Relaxed structures from a DFT study of the reaction N-AlMe(OiPr)* + N2H4 → N-Al(OiPr)(NHNH2)* + CH4 (co-reactant's ligand exchange; following N-H* + AlMe2(OiPr) → N-AlMe(OiPr)* + CH4; the grafted Al is bonded to one N and two NH2 of the surface) on β-Si3N4(0001) with 6.0 NH2 and 6.0 NH per nm²

They can include metastable forms, forms that only their symmetry keeps from distorting, and reference structures, such as a clean host or a free molecule. Many lattices were held, and may come from another functional. Learned potentials proposed many of the starting structures, and made any amorphous part.

A slab (1 Al, 4 C, 58 H, 71 N, 1 O and 45 Si atoms), relaxed in r2SCAN+rVV10 with the first 60 atoms held:
180
Lattice="13.1581 0 0 -6.5791 11.3953 0 0 0 25" pbc="T T F"
H 10.907 0.976 6
H 6.859 1.361 6
H 1.971 1.461 6
H 4.328 4.775 6
H 0.28 5.159 6
H 8.55 5.26 6
H -2.251 8.573 6
H 6.859 8.958 6
H 1.971 9.058 6
H 4.546 1.866 6.36
H -0.657 2.727 6.36
H 9.268 3.005 6.359
H -2.033 5.664 6.36
H 5.922 6.525 6.36
H 2.69 6.803 6.359
H 4.546 9.463 6.36
H -0.657 10.323 6.36
H -3.89 10.602 6.359
N 8.772 0 7.197
Si 10.487 0.212 7.197
Si 7.731 1.378 7.197
Si 1.52 2.207 7.197
N -0.203 2.392 7.197
N 4.609 2.426 7.197
N 8.752 2.779 7.197
N 2.193 3.798 7.197
Si 3.908 4.011 7.197
Si 1.152 5.177 7.197
Si 8.099 6.006 7.197
N -1.97 6.225 7.197
N 6.376 6.19 7.197
N 2.173 6.577 7.197
N -4.386 7.597 7.197
Si -2.672 7.809 7.197
Si 7.731 8.975 7.197
Si 1.52 9.804 7.197
N -0.203 9.989 7.197
N 4.609 10.023 7.197
N -4.406 10.375 7.197
N 4.386 0 8.649
N 10.985 1.02 8.649
N 1.97 1.372 8.649
N 6.782 1.406 8.649
Si 5.059 1.591 8.649
Si -1.152 2.42 8.649
Si 9.251 3.586 8.649
N -2.193 3.798 8.649
N 4.406 4.818 8.649
N 0.203 5.205 8.649
N 8.549 5.171 8.649
Si -1.52 5.39 8.649
Si 5.427 6.218 8.649
Si 2.672 7.384 8.649
N 4.386 7.597 8.649
N -2.173 8.617 8.649
N 1.97 8.969 8.649
N 6.782 9.003 8.649
Si 5.059 9.188 8.649
Si -1.152 10.017 8.649
Si -3.908 11.183 8.649
N 8.773 0.004 10.119
Si 10.495 0.204 10.096
Si 7.741 1.395 10.099
Si 1.509 2.207 10.1
N -0.213 2.403 10.086
N 4.611 2.403 10.093
N 8.756 2.802 10.099
N 2.192 3.798 10.129
Si 3.914 3.995 10.104
Si 1.157 5.187 10.103
Si 8.086 6.009 10.104
N -1.96 6.216 10.096
N 6.361 6.193 10.098
N 2.183 6.586 10.095
N -4.388 7.602 10.139
Si -2.666 7.8 10.105
Si 7.731 8.989 10.102
Si 1.51 9.81 10.092
N -0.218 9.978 10.1
N 4.609 10.01 10.095
N -4.402 10.388 10.099
N 10.997 1.021 11.529
N 6.795 1.41 11.547
Si 5.075 1.557 11.542
Si -1.157 2.423 11.542
Si 2.673 7.397 11.548
N 1.973 8.975 11.536
N 6.774 9.017 11.549
N 1.958 1.373 11.554
Si 9.247 3.613 11.562
N -2.19 3.811 11.646
N 4.412 4.791 11.556
N 0.222 5.242 11.563
N 8.534 5.191 11.565
Si -1.502 5.398 11.562
Si 5.41 6.202 11.555
N -2.173 8.592 11.57
Si 5.045 9.209 11.58
Si -1.145 9.982 11.574
Si -3.915 11.192 11.564
N 4.384 7.596 11.654
N -2.188 11.363 11.659
N 4.559 2.4 12.915
N -0.132 2.467 12.91
N 8.746 2.748 12.946
N 6.419 6.245 12.93
N -2.037 6.255 12.947
Si 10.511 0.226 12.994
Si 7.728 1.376 13.009
Si 1.558 2.23 13.01
Si 3.932 3.975 13.024
Si 1.164 5.172 13.021
Si 8.101 6.01 13.032
N 2.181 6.548 12.954
Si -2.701 7.827 13.033
Si 7.69 8.96 12.997
Si 1.596 9.841 12.977
N -0.115 9.977 12.96
N 4.54 10.028 12.972
N -4.44 10.326 12.957
N 8.793 0.029 13.129
N 2.216 3.819 13.16
N 8.742 7.611 13.215
H 4.151 1.778 13.612
H 9.52 2.639 13.61
H -0.453 3.174 13.576
H -2.447 5.613 13.627
H -3.668 10.249 13.623
H -0.436 10.688 13.624
H 2.893 6.604 13.682
H 5.935 6.581 13.76
H 11.905 1.522 14.295
N 10.942 1.206 14.351
N 6.738 1.254 14.42
N 2.123 1.413 14.417
N 0.158 5.094 14.424
N 8.645 5.182 14.441
N -2.263 8.745 14.429
N 2.266 9.05 14.418
H 8.412 4.204 14.542
H 5.585 4.462 14.483
N 4.574 4.569 14.494
N 6.616 9.087 14.453
H 1.845 0.458 14.585
H 6.038 1.964 14.588
H -0.518 5.836 14.552
H 1.902 8.111 14.556
H -1.284 8.966 14.553
Al 4.39 9.065 14.57
H 4.402 5.545 14.725
H 6.68 10.064 14.745
O 4.402 7.359 15.134
H 10.861 0.62 15.184
H 7.019 8.531 15.206
H 7.253 1.031 15.263
H 2.152 1.967 15.262
H 0.656 4.892 15.281
H 8.576 5.688 15.313
H -2.686 8.43 15.293
H 2.074 9.612 15.262
N 4.378 10.169 16.074
H -0.672 2.955 16.245
H 3.005 5.309 16.314
H 2.071 6.823 16.391
C 4.219 7.099 16.529
H -0.192 1.294 16.639
H 5.6 5.426 16.649
H 5.19 10.295 16.672
C 2.947 6.296 16.783
N 3.163 10.432 16.795
H 6.342 7.015 16.94
C -0.36 2.29 17.05
H 9.702 0.017 17.066
C 5.448 6.406 17.108
H 4.116 8.06 17.053
H 0.561 2.657 17.504
H 3.118 9.885 17.656
H -1.143 2.245 17.807
H 2.797 6.156 17.858
H 5.337 6.264 18.187

A slab (1 Al, 4 C, 58 H, 71 N, 1 O and 45 Si atoms), relaxed in r2SCAN+rVV10 with the first 60 atoms held:
180
Lattice="13.1581 0 0 -6.5791 11.3953 0 0 0 25" pbc="T T F"
H 10.907 0.976 6
H 6.859 1.361 6
H 1.971 1.461 6
H 4.328 4.775 6
H 0.28 5.159 6
H 8.55 5.26 6
H -2.251 8.573 6
H 6.859 8.958 6
H 1.971 9.058 6
H 4.546 1.866 6.36
H -0.657 2.727 6.36
H 9.268 3.005 6.359
H -2.033 5.664 6.36
H 5.922 6.525 6.36
H 2.69 6.803 6.359
H 4.546 9.463 6.36
H -0.657 10.323 6.36
H -3.89 10.602 6.359
N 8.772 0 7.197
Si 10.487 0.212 7.197
Si 7.731 1.378 7.197
Si 1.52 2.207 7.197
N -0.203 2.392 7.197
N 4.609 2.426 7.197
N 8.752 2.779 7.197
N 2.193 3.798 7.197
Si 3.908 4.011 7.197
Si 1.152 5.177 7.197
Si 8.099 6.006 7.197
N -1.97 6.225 7.197
N 6.376 6.19 7.197
N 2.173 6.577 7.197
N -4.386 7.597 7.197
Si -2.672 7.809 7.197
Si 7.731 8.975 7.197
Si 1.52 9.804 7.197
N -0.203 9.989 7.197
N 4.609 10.023 7.197
N -4.406 10.375 7.197
N 4.386 0 8.649
N 10.985 1.02 8.649
N 1.97 1.372 8.649
N 6.782 1.406 8.649
Si 5.059 1.591 8.649
Si -1.152 2.42 8.649
Si 9.251 3.586 8.649
N -2.193 3.798 8.649
N 4.406 4.818 8.649
N 0.203 5.205 8.649
N 8.549 5.171 8.649
Si -1.52 5.39 8.649
Si 5.427 6.218 8.649
Si 2.672 7.384 8.649
N 4.386 7.597 8.649
N -2.173 8.617 8.649
N 1.97 8.969 8.649
N 6.782 9.003 8.649
Si 5.059 9.188 8.649
Si -1.152 10.017 8.649
Si -3.908 11.183 8.649
N 8.772 0.003 10.12
Si 10.494 0.202 10.096
Si 7.74 1.393 10.098
Si 1.509 2.209 10.1
N -0.214 2.398 10.089
N 4.61 2.405 10.091
N 8.757 2.797 10.095
N 2.193 3.799 10.125
Si 3.913 3.997 10.103
Si 1.159 5.188 10.102
Si 8.087 6.01 10.1
N -1.957 6.214 10.098
N 6.362 6.193 10.097
N 2.181 6.591 10.099
N -4.384 7.601 10.132
Si -2.663 7.798 10.104
Si 7.731 8.985 10.097
Si 1.511 9.809 10.095
N -0.217 9.98 10.099
N 4.609 10.009 10.099
N -4.404 10.388 10.096
N 10.989 1.016 11.533
N 6.789 1.411 11.545
Si 5.069 1.561 11.541
N 1.972 8.981 11.549
N 6.776 9.002 11.54
N 1.962 1.377 11.552
Si -1.157 2.411 11.55
Si 9.249 3.61 11.555
N -2.188 3.803 11.647
N 4.412 4.795 11.556
N 0.226 5.233 11.562
N 8.54 5.186 11.554
Si -1.496 5.389 11.561
Si 5.41 6.207 11.553
Si 2.671 7.4 11.557
N -2.164 8.594 11.567
Si 5.05 9.21 11.588
Si -1.148 9.99 11.569
Si -3.923 11.192 11.561
N 4.383 7.599 11.655
N -2.196 11.366 11.657
N -0.138 2.428 12.923
N 4.557 2.402 12.919
N 8.734 2.76 12.943
N -2.02 6.248 12.948
N 6.429 6.238 12.923
N -4.459 10.322 12.943
Si 10.505 0.222 12.998
Si 7.722 1.386 13.003
Si 1.555 2.222 13.014
Si 3.932 3.981 13.026
Si 1.162 5.166 13.024
Si 8.113 6.002 13.02
N 2.173 6.551 12.962
Si -2.688 7.818 13.021
Si 7.706 8.933 12.979
Si 1.582 9.848 12.988
N -0.129 9.993 12.96
N 4.566 10.04 12.991
N 8.786 0.038 13.138
N 2.218 3.815 13.159
N 8.766 7.594 13.172
H 4.132 1.776 13.602
H 9.521 2.648 13.592
H -0.473 3.114 13.602
H -2.446 5.608 13.62
H -3.722 10.309 13.646
H -0.452 10.703 13.622
H 2.882 6.63 13.693
H 5.942 6.55 13.759
N 10.883 1.238 14.349
N 6.728 1.273 14.418
N 2.124 1.42 14.433
N 0.143 5.061 14.414
N 8.655 5.196 14.444
N 6.673 8.965 14.447
H 11.864 1.444 14.487
H 6.016 1.981 14.548
H 5.593 4.444 14.492
N 4.585 4.577 14.495
N -2.255 8.701 14.46
H -1.266 8.912 14.537
N 2.22 9.091 14.452
H 8.407 4.225 14.573
H -0.539 5.793 14.553
H 1.912 8.132 14.578
Al 4.579 9.125 14.627
H 1.747 0.523 14.709
H 4.433 5.557 14.726
H 6.943 9.833 14.922
O 4.345 7.403 15.115
H 7.025 8.246 15.081
H 10.474 0.912 15.214
H 2.221 2.038 15.23
H 7.253 1.125 15.271
H 0.624 4.826 15.272
H 8.593 5.73 15.301
H -2.571 8.195 15.284
H 1.918 9.632 15.259
H -3.59 10.047 15.764
H 1.865 6.671 16.003
H 2.931 5.258 16.145
H 5.44 11.047 16.176
C 4.73 10.219 16.3
N -4.387 10.293 16.35
C 2.715 6.251 16.548
C 3.933 7.167 16.464
H 3.811 10.661 16.711
H 5.39 5.623 16.863
H 3.639 8.121 16.925
H -4.096 11.046 16.97
N -4.755 9.111 17.082
H 5.133 9.594 17.111
H 5.967 7.267 17.197
C 5.101 6.6 17.262
H 7.45 9.25 17.405
H 2.412 6.14 17.595
H -4.176 8.989 17.91
H 4.838 6.477 18.318

A slab (1 Al, 4 C, 58 H, 71 N, 1 O and 45 Si atoms), relaxed in r2SCAN+rVV10 with the first 60 atoms held:
180
Lattice="13.1581 0 0 -6.5791 11.3953 0 0 0 25" pbc="T T F"
H 10.907 0.976 6
H 6.859 1.361 6
H 1.971 1.461 6
H 4.328 4.775 6
H 0.28 5.159 6
H 8.55 5.26 6
H -2.251 8.573 6
H 6.859 8.958 6
H 1.971 9.058 6
H 4.546 1.866 6.36
H -0.657 2.727 6.36
H 9.268 3.005 6.359
H -2.033 5.664 6.36
H 5.922 6.525 6.36
H 2.69 6.803 6.359
H 4.546 9.463 6.36
H -0.657 10.323 6.36
H -3.89 10.602 6.359
N 8.772 0 7.197
Si 10.487 0.212 7.197
Si 7.731 1.378 7.197
Si 1.52 2.207 7.197
N -0.203 2.392 7.197
N 4.609 2.426 7.197
N 8.752 2.779 7.197
N 2.193 3.798 7.197
Si 3.908 4.011 7.197
Si 1.152 5.177 7.197
Si 8.099 6.006 7.197
N -1.97 6.225 7.197
N 6.376 6.19 7.197
N 2.173 6.577 7.197
N -4.386 7.597 7.197
Si -2.672 7.809 7.197
Si 7.731 8.975 7.197
Si 1.52 9.804 7.197
N -0.203 9.989 7.197
N 4.609 10.023 7.197
N -4.406 10.375 7.197
N 4.386 0 8.649
N 10.985 1.02 8.649
N 1.97 1.372 8.649
N 6.782 1.406 8.649
Si 5.059 1.591 8.649
Si -1.152 2.42 8.649
Si 9.251 3.586 8.649
N -2.193 3.798 8.649
N 4.406 4.818 8.649
N 0.203 5.205 8.649
N 8.549 5.171 8.649
Si -1.52 5.39 8.649
Si 5.427 6.218 8.649
Si 2.672 7.384 8.649
N 4.386 7.597 8.649
N -2.173 8.617 8.649
N 1.97 8.969 8.649
N 6.782 9.003 8.649
Si 5.059 9.188 8.649
Si -1.152 10.017 8.649
Si -3.908 11.183 8.649
N 8.772 0.003 10.121
Si 10.494 0.201 10.095
Si 7.741 1.394 10.097
Si 1.508 2.206 10.101
N -0.215 2.397 10.089
N 4.61 2.406 10.09
N 8.757 2.799 10.096
N 2.192 3.797 10.128
Si 3.913 3.998 10.104
Si 1.159 5.187 10.103
Si 8.086 6.01 10.102
N -1.958 6.215 10.096
N 6.36 6.195 10.097
N 2.182 6.59 10.099
N -4.386 7.603 10.134
Si -2.664 7.798 10.105
Si 7.731 8.988 10.098
Si 1.511 9.808 10.094
N -0.216 9.978 10.099
N 4.608 10.008 10.099
N -4.401 10.388 10.098
N 10.99 1.015 11.533
N 6.79 1.412 11.543
Si 5.071 1.562 11.539
Si -1.159 2.412 11.549
N 1.969 8.979 11.548
N 6.777 9.016 11.544
N 1.96 1.372 11.554
Si 9.244 3.614 11.557
N -2.191 3.802 11.644
N 4.41 4.795 11.556
N 0.224 5.233 11.562
N 8.536 5.189 11.556
Si -1.499 5.387 11.559
Si 5.412 6.205 11.557
Si 2.673 7.398 11.556
N -2.164 8.592 11.571
Si 5.048 9.211 11.589
Si -1.147 9.989 11.568
Si -3.915 11.191 11.562
N 4.385 7.599 11.658
N -2.191 11.367 11.653
N -0.138 2.433 12.921
N 4.556 2.402 12.915
N 8.729 2.762 12.942
N -2.031 6.239 12.943
N 6.428 6.235 12.927
Si 10.497 0.225 12.995
Si 7.718 1.39 13.004
Si 1.556 2.226 13.011
Si 3.934 3.981 13.028
Si 1.161 5.167 13.024
Si 8.11 6.001 13.032
N 2.174 6.549 12.962
Si -2.692 7.811 13.023
Si 7.705 8.938 12.985
Si 1.581 9.849 12.983
N -0.13 9.999 12.961
N 4.544 10.037 12.987
N -4.428 10.313 12.951
N 8.78 0.04 13.142
N 2.218 3.816 13.164
N 8.758 7.597 13.184
H 4.136 1.777 13.603
H 9.512 2.657 13.595
H -0.47 3.125 13.596
H -2.469 5.595 13.604
H -3.674 10.262 13.637
H -0.443 10.727 13.61
H 2.884 6.62 13.693
H 5.957 6.584 13.758
N 10.878 1.246 14.341
N 6.722 1.272 14.416
N 2.125 1.409 14.422
N 0.144 5.065 14.415
N 8.665 5.213 14.449
N 2.217 9.077 14.445
N 6.643 9.055 14.42
H 11.856 1.468 14.472
H 5.6 4.458 14.479
N 4.59 4.576 14.494
H -0.549 5.789 14.545
N -2.228 8.662 14.472
H -1.255 8.956 14.461
H 1.815 0.469 14.613
H 6.015 1.982 14.555
H 8.449 4.246 14.634
H 1.901 8.118 14.559
Al 4.508 9.106 14.621
H 4.431 5.556 14.725
H 6.677 10.047 14.663
O 4.319 7.386 15.12
H 10.475 0.924 15.21
H 7.103 8.597 15.216
H 7.243 1.106 15.268
H 2.19 1.978 15.255
H 0.625 4.842 15.276
H 8.819 5.781 15.273
H -2.382 8.044 15.267
H 1.907 9.61 15.255
H 1.922 6.573 16.098
H -3.911 9.045 16.122
H 3.038 5.198 16.248
H 5.34 11.068 16.157
C 4.662 10.215 16.286
C 3.974 7.155 16.488
C 2.798 6.193 16.633
H 3.732 10.629 16.701
H 5.542 5.708 16.817
N -4.577 8.61 16.759
H 3.658 8.102 16.948
N -4.08 7.297 17.06
H 6.012 7.393 17.149
H 5.104 9.614 17.092
C 5.204 6.659 17.24
H 8.284 6.739 17.357
H -4.647 9.189 17.592
H 2.527 6.101 17.69
H -3.417 7.313 17.831
H 4.986 6.509 18.303

A slab (1 Al, 4 C, 58 H, 71 N, 1 O and 45 Si atoms), relaxed in r2SCAN+rVV10 with the first 60 atoms held:
180
Lattice="13.1581 0 0 -6.5791 11.3953 0 0 0 25" pbc="T T F"
H 10.907 0.976 6
H 6.859 1.361 6
H 1.971 1.461 6
H 4.328 4.775 6
H 0.28 5.159 6
H 8.55 5.26 6
H -2.251 8.573 6
H 6.859 8.958 6
H 1.971 9.058 6
H 4.546 1.866 6.36
H -0.657 2.727 6.36
H 9.268 3.005 6.359
H -2.033 5.664 6.36
H 5.922 6.525 6.36
H 2.69 6.803 6.359
H 4.546 9.463 6.36
H -0.657 10.323 6.36
H -3.89 10.602 6.359
N 8.772 0 7.197
Si 10.487 0.212 7.197
Si 7.731 1.378 7.197
Si 1.52 2.207 7.197
N -0.203 2.392 7.197
N 4.609 2.426 7.197
N 8.752 2.779 7.197
N 2.193 3.798 7.197
Si 3.908 4.011 7.197
Si 1.152 5.177 7.197
Si 8.099 6.006 7.197
N -1.97 6.225 7.197
N 6.376 6.19 7.197
N 2.173 6.577 7.197
N -4.386 7.597 7.197
Si -2.672 7.809 7.197
Si 7.731 8.975 7.197
Si 1.52 9.804 7.197
N -0.203 9.989 7.197
N 4.609 10.023 7.197
N -4.406 10.375 7.197
N 4.386 0 8.649
N 10.985 1.02 8.649
N 1.97 1.372 8.649
N 6.782 1.406 8.649
Si 5.059 1.591 8.649
Si -1.152 2.42 8.649
Si 9.251 3.586 8.649
N -2.193 3.798 8.649
N 4.406 4.818 8.649
N 0.203 5.205 8.649
N 8.549 5.171 8.649
Si -1.52 5.39 8.649
Si 5.427 6.218 8.649
Si 2.672 7.384 8.649
N 4.386 7.597 8.649
N -2.173 8.617 8.649
N 1.97 8.969 8.649
N 6.782 9.003 8.649
Si 5.059 9.188 8.649
Si -1.152 10.017 8.649
Si -3.908 11.183 8.649
N 8.772 0.003 10.117
Si 10.494 0.202 10.094
Si 7.739 1.392 10.098
Si 1.509 2.207 10.102
N -0.214 2.4 10.089
N 4.608 2.405 10.091
N 8.756 2.798 10.094
N 2.192 3.797 10.128
Si 3.913 3.997 10.104
Si 1.159 5.186 10.103
Si 8.087 6.012 10.1
N -1.958 6.214 10.097
N 6.361 6.194 10.097
N 2.182 6.589 10.098
N -4.385 7.603 10.133
Si -2.663 7.798 10.104
Si 7.732 8.988 10.098
Si 1.51 9.809 10.093
N -0.217 9.979 10.099
N 4.61 10.009 10.1
N -4.404 10.389 10.099
N 10.991 1.02 11.529
N 6.787 1.407 11.541
Si 5.069 1.559 11.54
Si -1.157 2.416 11.549
N 1.976 8.98 11.544
N 6.777 9.007 11.545
N 1.956 1.374 11.557
Si 9.246 3.612 11.553
N -2.19 3.805 11.649
N 4.408 4.796 11.558
N 0.224 5.232 11.562
N 8.543 5.191 11.553
Si -1.498 5.391 11.561
Si 5.411 6.205 11.555
Si 2.672 7.398 11.556
N -2.164 8.591 11.566
Si 5.05 9.211 11.59
Si -1.147 9.988 11.571
Si -3.922 11.191 11.567
N 4.384 7.599 11.661
N -2.195 11.364 11.658
N -0.143 2.428 12.927
N 4.557 2.402 12.915
N 8.722 2.764 12.934
N -2.018 6.25 12.948
N 6.431 6.236 12.924
Si 10.5 0.228 12.987
Si 7.714 1.387 13.006
Si 1.553 2.226 13.017
Si 3.932 3.979 13.028
Si 1.158 5.167 13.024
Si 8.114 5.998 13.024
N 2.168 6.554 12.963
Si -2.684 7.82 13.024
Si 7.708 8.934 12.981
Si 1.587 9.854 12.975
N -0.122 9.991 12.959
N 4.56 10.044 12.991
N -4.448 10.321 12.959
N 8.787 0.042 13.12
N 2.214 3.817 13.163
N 8.766 7.594 13.183
H 4.15 1.777 13.61
H 9.495 2.678 13.597
H -0.478 3.114 13.606
H -2.442 5.61 13.621
H -3.674 10.245 13.624
H -0.437 10.708 13.62
H 2.88 6.622 13.693
H 5.942 6.541 13.761
N 10.871 1.224 14.366
N 6.742 1.255 14.426
N 2.122 1.415 14.426
N 0.139 5.065 14.416
N -2.261 8.742 14.423
N 6.656 8.974 14.439
N 2.239 9.099 14.447
H 11.859 1.405 14.504
H 5.588 4.423 14.508
N 4.583 4.572 14.497
N 8.659 5.203 14.451
H -1.287 8.983 14.547
H 1.849 0.464 14.616
H 6.042 1.971 14.569
H -0.532 5.809 14.552
H 1.91 8.146 14.579
Al 4.486 9.112 14.618
H 8.37 4.259 14.67
H 4.436 5.552 14.73
H 6.806 9.878 14.886
O 4.33 7.389 15.123
H 6.982 8.279 15.109
H 10.482 0.799 15.201
H 1.924 9.655 15.242
H 7.319 1.149 15.26
H 2.229 1.976 15.259
H 0.632 4.845 15.272
H 8.655 5.776 15.285
H -2.684 8.429 15.286
H 9.745 2.684 15.764
H 1.863 6.658 16.025
H 2.925 5.239 16.148
H 5.365 11.049 16.178
C 4.687 10.195 16.298
N 9.109 2.859 16.54
C 3.933 7.143 16.476
C 2.714 6.229 16.561
H 3.756 10.597 16.72
H 5.412 5.607 16.84
H 3.645 8.093 16.948
N 8.688 1.574 17.029
H 5.13 9.576 17.091
H 9.633 3.37 17.248
H 5.963 7.254 17.217
C 5.109 6.571 17.259
H 7.839 1.722 17.564
H 2.417 6.11 17.609
H 9.375 1.161 17.657
H 4.846 6.422 18.311

A slab (1 Al, 4 C, 58 H, 71 N, 1 O and 45 Si atoms), relaxed in r2SCAN+rVV10 with the first 60 atoms held:
180
Lattice="13.1581 0 0 -6.5791 11.3953 0 0 0 25" pbc="T T F"
H 10.907 0.976 6
H 6.859 1.361 6
H 1.971 1.461 6
H 4.328 4.775 6
H 0.28 5.159 6
H 8.55 5.26 6
H -2.251 8.573 6
H 6.859 8.958 6
H 1.971 9.058 6
H 4.546 1.866 6.36
H -0.657 2.727 6.36
H 9.268 3.005 6.359
H -2.033 5.664 6.36
H 5.922 6.525 6.36
H 2.69 6.803 6.359
H 4.546 9.463 6.36
H -0.657 10.323 6.36
H -3.89 10.602 6.359
N 8.772 0 7.197
Si 10.487 0.212 7.197
Si 7.731 1.378 7.197
Si 1.52 2.207 7.197
N -0.203 2.392 7.197
N 4.609 2.426 7.197
N 8.752 2.779 7.197
N 2.193 3.798 7.197
Si 3.908 4.011 7.197
Si 1.152 5.177 7.197
Si 8.099 6.006 7.197
N -1.97 6.225 7.197
N 6.376 6.19 7.197
N 2.173 6.577 7.197
N -4.386 7.597 7.197
Si -2.672 7.809 7.197
Si 7.731 8.975 7.197
Si 1.52 9.804 7.197
N -0.203 9.989 7.197
N 4.609 10.023 7.197
N -4.406 10.375 7.197
N 4.386 0 8.649
N 10.985 1.02 8.649
N 1.97 1.372 8.649
N 6.782 1.406 8.649
Si 5.059 1.591 8.649
Si -1.152 2.42 8.649
Si 9.251 3.586 8.649
N -2.193 3.798 8.649
N 4.406 4.818 8.649
N 0.203 5.205 8.649
N 8.549 5.171 8.649
Si -1.52 5.39 8.649
Si 5.427 6.218 8.649
Si 2.672 7.384 8.649
N 4.386 7.597 8.649
N -2.173 8.617 8.649
N 1.97 8.969 8.649
N 6.782 9.003 8.649
Si 5.059 9.188 8.649
Si -1.152 10.017 8.649
Si -3.908 11.183 8.649
N 8.772 0.003 10.12
Si 10.494 0.202 10.096
Si 7.74 1.393 10.098
Si 1.508 2.209 10.1
N -0.215 2.398 10.089
N 4.61 2.405 10.092
N 8.757 2.797 10.095
N 2.193 3.799 10.126
Si 3.913 3.997 10.103
Si 1.16 5.188 10.103
Si 8.088 6.01 10.099
N -1.957 6.214 10.098
N 6.362 6.193 10.096
N 2.182 6.591 10.099
N -4.384 7.601 10.13
Si -2.663 7.798 10.103
Si 7.732 8.985 10.097
Si 1.511 9.809 10.096
N -0.216 9.981 10.099
N 4.609 10.009 10.1
N -4.405 10.388 10.096
N 10.99 1.016 11.534
N 6.788 1.41 11.545
Si 5.068 1.56 11.542
Si -1.158 2.412 11.55
N 1.974 8.982 11.55
N 6.775 9.001 11.541
N 1.961 1.377 11.553
Si 9.249 3.61 11.555
N -2.188 3.805 11.648
N 4.411 4.795 11.556
N 0.227 5.233 11.563
N 8.542 5.187 11.552
Si -1.495 5.391 11.562
Si 5.411 6.206 11.552
Si 2.673 7.401 11.557
N -2.164 8.594 11.565
Si 5.05 9.21 11.59
Si -1.148 9.99 11.57
Si -3.924 11.192 11.562
N 4.385 7.599 11.656
N -2.197 11.366 11.66
N -0.139 2.432 12.923
N 4.556 2.404 12.921
N 8.734 2.76 12.942
N 6.432 6.236 12.922
N -4.462 10.323 12.947
Si 10.505 0.222 12.999
Si 7.723 1.385 13.003
Si 1.554 2.225 13.012
Si 3.931 3.983 13.026
Si 1.162 5.168 13.025
Si 8.117 6.002 13.018
N -2.011 6.252 12.95
N 2.174 6.552 12.963
Si -2.683 7.821 13.022
Si 7.708 8.931 12.977
Si 1.582 9.846 12.99
N -0.128 9.988 12.959
N 4.572 10.041 12.995
N 8.786 0.037 13.138
N 2.217 3.816 13.16
N 8.77 7.593 13.164
H 4.13 1.778 13.604
H 9.522 2.646 13.59
H -0.473 3.12 13.6
H -2.438 5.614 13.623
H -3.709 10.285 13.632
H -0.457 10.691 13.627
H 2.882 6.631 13.695
H 5.939 6.529 13.759
N 10.88 1.241 14.347
N 6.728 1.277 14.419
N 2.116 1.412 14.43
N 0.15 5.067 14.42
N 8.657 5.2 14.442
H 11.861 1.449 14.483
H 6.017 1.987 14.542
H 5.586 4.462 14.497
N 4.578 4.585 14.496
N -2.273 8.719 14.453
N 6.682 8.935 14.453
N 2.219 9.09 14.454
H 8.416 4.229 14.584
H -0.53 5.802 14.56
H 1.915 8.13 14.583
H -1.286 8.901 14.587
Al 4.597 9.134 14.636
H 1.719 0.513 14.671
H 4.413 5.562 14.734
H 6.974 8.137 15.017
H 7.017 9.74 14.996
O 4.358 7.416 15.147
H 10.475 0.912 15.214
H 2.174 2.019 15.238
H 7.255 1.14 15.273
H 0.637 4.839 15.276
H 8.647 5.741 15.297
H -2.689 8.302 15.282
H 1.917 9.631 15.262
H -3.539 10.243 15.74
H 1.897 6.684 16.065
H 2.963 5.272 16.213
H 5.447 11.072 16.156
C 4.756 10.233 16.303
N -4.361 10.289 16.34
C 3.968 7.183 16.503
C 2.751 6.269 16.608
H 3.839 10.658 16.734
H 5.437 5.64 16.864
H 3.686 8.139 16.967
N -4.45 9.028 17.024
H -4.234 11.063 16.988
H 5.197 9.621 17.104
H 6.008 7.283 17.215
C 5.147 6.61 17.28
H 7.748 8.927 17.339
H 2.456 6.168 17.658
H -3.863 9.015 17.856
H 4.899 6.472 18.337
